{"formula": "Pd7AuAl8", "sg": "Cm", "xc": "GGA-PBEsol", "volume [Å³/atom]": 15.3}
{"formula": "rhombohedral Mo3Rh2Cu3", "sg": "R32", "xc": "HSE", "volume [Å³/atom]": 13.8}